DFT results

DFT-r2SCAN gives a largely disordered NbNi electrode on Al$_2$O$_3$, with 4.5 interfacial O atoms per nm² (remark: a learned potential made the glass; this method failed its lab check) an effective metal work function of 4.011 eV.
DFT-r2SCAN gives a largely disordered Be$_3$Al electrode on HfO$_2$, with 4.5 interfacial O atoms per nm² (remark: a learned potential made the glass; this method failed its lab check) an effective metal work function of 3.411 eV.
DFT-r2SCAN gives a largely disordered CuTi electrode on HfO$_2$ (remark: a learned potential made the glass; this method failed its lab check) an effective metal work function of 3.896 eV.
DFT-r2SCAN gives an In$_3$Tc electrode on HfO$_2$ (remark: a learned potential made the glass; this method failed a lab check: effective work function on HfO₂) an effective metal work function of 3.874 eV.